First-principles data

compound  symmetry  method  ΔHf [eV atom⁻¹]
MgLa2FeSe3S3  R3  DFT (PBEsol)  -1.30